When one CH4 molecule in densified amorphous SiO2 (at one cell's lowest site, centred 2.91 Å from the nearest atom of the undisturbed glass, closest contact H to O 2.46 Å, at rest) is calculated with r2SCAN+rVV10 (remark: the glass is a bond-switching model), the harmonic wavenumber ν̃ of the 13th highest guest mode in a rigid glass matrix is 180 1/cm, the harmonic wavenumber ν̃ of the 14th highest guest mode in a rigid glass matrix is 120 1/cm and the harmonic wavenumber ν̃ of the 15th highest guest mode in a rigid glass matrix is 100 1/cm.

We ran r²SCAN on gold interstitial migration in monoclinic hafnium oxide (path: the lowest for long-range travel, charge +3) (remark: not checked against measurements) and found that its migration energy ΔE_m is 3.84 eV.

We ran HSE06 on r2SCAN geometries on an O atom (bonded to 3 In and 1 Ga; 3.91 Å from the defect) at an O vacancy (charge +2; the missing O was bonded to 2 In and 1 Ga; nearest metals Ga at 2.1 Å, In at 2.5 Å, In at 2.5 Å, Ga at 2.6 Å and Ga at 3.3 Å) in amorphous InGaZnO4 (remark: such values missed their lab check; a learned potential made the glass) and found that its ¹⁷O quadrupole coupling C_Q (eQV_zz/h) is -1.63 MHz.

We ran r2SCAN on r2SCAN+rVV10 geometries on intact adsorbed W(CO)6 on O-precovered Ru(0001) (0.25 ML, hcp sites, 2×2) (coverage = 0.99/nm2) (remark: at best metastable, as a reacted form is lower) and found that its work function after adsorption is 4.98 eV.

We ran r2SCAN on HSE06 geometries on Al on Hf's site next to a vacancy of O in HfZrO4 in Pc (polar orthorhombic phase, Hf and Zr in alternate (001) planes, charge 0, spin 1/2, on the O site with 2 Hf and 2 Zr at a mean 2.19 Å, about C1 symmetry, nucleus: Zr with 6 O at 2.04 to 2.28 Å, 3.45 Å from the atom with the most spin) (remark: hardly checked against measurements for such a metal; the orbital term is left out, and may be large; the isotropic part lacks core polarization; in a test radical the isotropic part was over 25% off the all-electron value) and found that its ⁹¹Zr anisotropic hyperfine coupling constant b (A∥ = a + 2b) is -8.02 MHz.

When the reaction P2* → 2 P* on Ni-terminated δ-Ni2Si(100) (axes b < a < c) is calculated with RPBE//rev-vdW-DF2 (remark: the saddle has no imaginary mode on a rigid slab; the barrier may be too low, as DFT didn't follow the whole path), the E_a from the adsorbed reactant is 0.16 eV.

We ran DD-RSH-CAM on an arsenic substitutional on zirconium in tetragonal zirconia and found that its As–O nearest-neighbour bond length for charge +1 is 1.70 angstrom, its Δr(As) from the lattice site, q = +1 is 0.00 angstrom, its As–O nearest-neighbour bond length for charge -1 is 1.78 angstrom and its Δr(As) from the lattice site, q = -1 is 0.55 angstrom.

When an N atom (in C8H24N4Ta; bonded to 2 C and Ta) of the adsorbed product of the step Ta(NMe2)5 → Ta(NMe2)4* + NMe2* on bare Mo(110) (coverage 0.89 per nm²) is calculated with RPBE ΔSCF on r2SCAN+rVV10 geometries (remark: not checked against measurements; the product may have lower forms; the hole is probably overscreened in this small cell; a charge-transfer final state, so the main line may lie higher), the N 1s BE shift (adsorbate-free surface WF added, ref. avg. of inequivalent N atoms bonded to 2 C and Ta in PDMAT gas) is 0.23 eV.

We ran vdW-DF2 on atomic N adsorbed on bare NiSi(010), in the setting Pnma, whose b is the shortest axis (adsorbate loading of 0.89 per nm²) (remark: the thin slab distorts; the surface is metastable, as it has a lower form) and found that its shortest N-Si bond length between adsorbate and surface is 1.74 angstrom.

We ran RPBE on r2SCAN+rVV10 geometries on single Nb atom on suspended graphene with a hexavacancy (one C6 ring missing) whose 6 rim atoms are each saturated with one H (remark: the same calculation in r2SCAN+rVV10 missed its lab check; a lower state that displaces an atom of the sheet isn't counted) and found that its binding energy at the global-minimum site with respect to the free atom, positive if bound is 1.63 eV and its relative energy of the deepest site (zero: adatom on pristine sheet) is -0.90 eV.

We ran HSE06 at r2SCAN's lattice on N on Si's site next to Sn on Si's site in diamond cubic Si in Fd-3m (charge -1, Cs but nearly C3v symmetry, local vibrational mode: the 2nd highest of 2) and found that its harmonic frequency calculated in the 64-atom host supercell with one k-point is 650 1/cm.

We ran HSE06 on r2SCAN geometries on an O atom (neighbours Zn at 1.89 Å (which has 3 O), Zn at 2.01 Å (4 O), Zn at 2.07 Å (4 O), Ga at 2.08 Å (4 O); 2.62 Å from the defect) at an O vacancy (charge +1; the missing O was bonded to 1 Ga and 3 Zn; nearest metals Ga at 1.9 Å, Zn at 2.2 Å, Zn at 2.3 Å, Zn at 2.5 Å and Zn at 3.5 Å) in amorphous GaZnO_x (Ga/Zn = 1/2) (remark: a learned potential made the glass; it may ionize in a larger cell; this form is never the stable one in HSE06) and found that its s-projected atomic spin population (PAW sphere) is 0.013 electrons and its p-orbital spin population in the atom's PAW sphere is 0.043 electrons.